Simulation summary

Calculations on H2SeO3 (P1, no. 1) with r2SCAN+D3(BJ) yield a lattice constant a of 4.503 Å, a b of 5.059 Å, a unit-cell parameter c of 5.788 Å, a D_calc of 3.363 g cm⁻³, a mean nearest-neighbour distance of 1.213 Å and a d_min(O–first shell) of 0.995 Å. Experiment gives H2SeO3 (P212121) a density of 3 g/cm³ (288 K).
With r²SCAN, we obtain for ZnKP (P63/mmc, no. 194) (remark: without LO-TO splitting) a highest phonon wavenumber at q = 0 (without LO–TO splitting) of 331 cm⁻¹.
Calculations on SnSiGe2 (P-4m2) with PET-OMat-S (machine-learned potential) yield a lowest zone-center optical phonon frequency (negative if imaginary) of 65.12 cm⁻¹.
Calculations on RbLaTiNbO6 (F-43m) with SevenNet-0 (machine-learned potential) (remark: without LO-TO splitting) yield a highest phonon wavenumber at q = 0 (without LO–TO splitting) of 707 cm⁻¹.